Computed values

When Li-site Ca at the (112̄0) 180° domain boundary in R3c LiNbO₃ (for the Y wall, with a charge-+1 defect at (0.25, 0.25, 0.25) in rhombohedral coordinates of the non-polar parent and a wall defect density of 1 per 82 Å²) is calculated with r²SCAN+rVV10, the shortest bond length of Ca at its most favorable position at the domain wall is 2.18 angstrom, the Bader charge of Ca at its most stable site at the domain wall is 1.56 e, the distance from Ca to its nearest bonded neighbour in the preferred domain is 2.18 angstrom and the QB(Ca), lower-energy domain is 1.56 e.